Compound  Method  Remark  Result
MoS₂ (2H, freestanding monolayer, 2% biaxial tension) with F in place of one S atom  r2SCAN+rVV10  a lower bound, as the guest's own compounds aren't counted; not checked against measurements  formation energy when neutral (Mo-rich, with F from F2 gas) -1.96 eV; formation energy when neutral (S-rich, with F from F2 gas) -0.59 eV
platinum adatom on free-standing single-layer 1T-ZrS₂  rev-vdW-DF2  not checked against measurements  formation energy when neutral (from fcc Pt) 0.95 eV
Re adatom on a freestanding 2H-WSe₂ monolayer  r2SCAN+rVV10  the same atoms are lower as another defect; not checked against measurements  formation energy when neutral (from hcp Re) 6.10 eV
an adatom of Ti on free-standing monolayer WS2 (2H) under 2% biaxial compression  r2SCAN+rVV10  the same atoms are lower as another defect; not checked against measurements  formation energy when neutral (from hcp Ti) 3.03 eV
OH substituting for Te in freestanding single-layer GaTe  HSE06  a lower bound, as the guest's own compounds aren't counted; not checked against measurements  formation energy when neutral (Ga-rich, with O from O2 gas and H from H2 gas) -1.60 eV; formation energy when neutral (Te-rich, with O from O2 gas and H from H2 gas) -0.67 eV
CH on Se's site in free-standing monolayer 1T-HfSe2  HSE06  depends on the cell's size; a lower bound, as the guest's own compounds aren't counted; not checked against measurements  formation energy when neutral (Hf-rich, with C from graphite and H from H2 gas) 0.90 eV; formation energy when neutral (Se-rich, with C from graphite and H from H2 gas) 3.23 eV
nitrogen adatom on free-standing single-layer 1T-PtS₂  r2SCAN+rVV10  the same atoms are lower as another defect; not checked against measurements  formation energy when neutral (from N2 gas) 2.53 eV